Simulation summary

Calculations on the point defect Pb_{Al} in MoSi2-type Au2Al (I4/mmm, No. 139) (1/9 substitution) with HSE12 yield a DOS within ~0.4 eV of E_F of 0.236 states/eV per atom.

With BEEF-vdW, we obtain for Y5CuTe4 (I4/m, No. 87) a DOS within ~0.4 eV of E_F of 0.597 states/eV per atom.

Calculations on the point defect La_{Nb} in Nb3Se4 (P63/m, No. 176) (1/12 substitution) with N12 yield a DOS within ~0.4 eV of E_F of 0.437 states/eV per atom.

Calculations on In substituting for Ge in La2Ni2GeAs (P-6m2) (1 in 4) with r²SCAN yield a DOS within ~0.4 eV of E_F of 0.682 states/eV per atom.

With PBEsol, we obtain for the point defect Ge_{Si}^{×} (site 2 of 10) in Sn3GeSi10 (Cm, No. 8) (42 atoms per supercell) a DOS within ~0.4 eV of E_F of 0.138 states/eV per atom.

Calculations on vanadium substituting for Nb in TaNb2C2 (R-3m, No. 166) (1/14 substitution) with r2SCAN+SOC yield a DOS within ~0.4 eV of E_F of 0.392 states/eV per atom.

With r²SCAN, we obtain for Heusler FeCo2Ge (remark: doubtful: the average over energy may be far from the value at the Fermi level itself, and can even change the other way) a DOS within ~0.4 eV of E_F of 0.232 states/eV per atom and a spin polarization near E_F of 30.38 %.

With MS-B86bl, we obtain for the point defect As_{Sn} (4-fold site) in Sr2Mg4Sn3Ge (C222, No. 21) (1/9 substitution) a DOS within ~0.4 eV of E_F of 0.253 states/eV per atom.

With LDA, we obtain for Pt5SSe9 (P3m1, No. 156) a DOS within ~0.4 eV of E_F of 0.258 states/eV per atom.

Calculations on the point defect In_{Bi} in Ba3BiO (Pm-3m, No. 221) (1/8 substitution) with LDA (remark: doubtful) yield a DOS within ~0.4 eV of E_F of 0.522 states/eV per atom.

With MS2, we obtain for the point defect Bi_{Sn} (site 1 of 5) in Sn5Ge11 (Cm, No. 8) (1/15 substitution) (remark: doubtful) a DOS within ~0.4 eV of E_F of 0.160 states/eV per atom.

With vdW-DF3-opt1, we obtain for CaMgPd (Pnma, No. 62) a DOS within ~0.4 eV of E_F of 0.414 states/eV per atom.

With r²SCAN, we obtain for the point defect Sn_{Ge} in Mn2FeGeN (I4/mcm, No. 140) (1/8 substitution) (remark: doubtful: it relaxed to a cell whose proportions differ from the given one's by over 8%) a DOS within ~0.4 eV of E_F of 0.589 states/eV per atom, a spin polarization near E_F of -59.60 %, a net spin magnetic moment per cell of 73.87 μB and a maximum spin magnetic moment on a single atom of 3.309 μB.

With LDA, we obtain for Mg substituting for In in Yb2Pd2In (P4/mbm) (1 in 6) (remark: doubtful: the average over energy may be far from the value at the Fermi level itself, and can even change the other way) a DOS within ~0.4 eV of E_F of 4.849 states/eV per atom.

Calculations on Hg substituting for Al (next to 6 Al and 6 Co) in Co2Al5 (P63/mmc) (1 in 20) with r²SCAN yield a DOS within ~0.4 eV of E_F of 0.330 states/eV per atom.

Calculations on the point defect Sn_{Ga} (next to 8 Ga and 4 La) in LaScGa6 (P4/mmm, No. 123) (1/24 substitution) with r2SCAN+SOC yield a DOS within ~0.4 eV of E_F of 0.406 states/eV per atom.

Calculations on Y substituting for La in LaNiO3 (R-3c) (1 in 8) with WC yield a DOS within ~0.4 eV of E_F of 0.380 states/eV per atom, a spin polarization near E_F of -20.42 %, a net spin magnetic moment per cell of 3.874 μB and a maximum spin magnetic moment on a single atom of 0.409 μB.

Calculations on Ca9Ag18CdGa17 (I4mm, No. 107) with OFR2 yield a DOS within ~0.4 eV of E_F of 0.482 states/eV per atom.

Calculations on TaRh3 (R-3m, No. 166) with HSE06 yield a DOS within ~0.4 eV of E_F of 0.373 states/eV per atom.

With r2SCAN+SOC, we obtain for the point defect Cu_{Zn}^{×} (site 1 of 3) in MgLa2Cu3Zn4 (P-4m2, No. 115) (40 atoms per supercell) a DOS within ~0.4 eV of E_F of 0.678 states/eV per atom.

With PBEsol, we obtain for the point defect Pb_{Al} (site 2 of 3) in Ti4MoAl3 (P4/mmm, No. 123) (1/12 substitution) a DOS within ~0.4 eV of E_F of 0.782 states/eV per atom.

With OFR2, we obtain for the point defect Ta_{Nb} in TiNb2Sn (P42/mmc, No. 131) (1/16 substitution) a DOS within ~0.4 eV of E_F of 1.224 states/eV per atom.

With PBEsol, we obtain for the point defect As_{Sb} in Ga2SbS4 (I4/m, No. 87) (1/4 substitution) (remark: doubtful: the average over energy may be far from the value at the Fermi level itself, and can even change the other way) a DOS within ~0.4 eV of E_F of 0.363 states/eV per atom.

Calculations on the point defect Si_{Nb} in β-Nb2C (1/18 substitution) with PBEsol yield a DOS within ~0.4 eV of E_F of 0.458 states/eV per atom.